DFT results

1. (1 0 0) triclinic C15H12CoN6O3 surface (P-1), terminated by N (out of CNH2), with N, C (out of C3NH), C, C, 2 C, H, C2NH (out of C3NH), C, C, NH, CH2 (out of CNH2) and H beneath, from the bulk band edges: r2SCAN+rVV10 electron affinity (EA) 4.35 eV
2. magnesium oxide, Mg vacancy (V_Mg) diffusion, ion charge: 2, path: the easiest: r2SCAN on a learned potential's paths migration energy 2.19 eV
3. monoclinic CuNbO3 (P21/c), O_i center: r2SCAN with HSE06 band edges (remark: further charges may be stable) free-to-bound emission linewidth at 300 K (electron capture in charge state 0) 0.31 eV
4. (0 1 0) monoclinic Sb2F7 surface (P21/m), F-terminated, with Sb beneath, from the bulk band edges: HSE06 ionisation energy 8.64 eV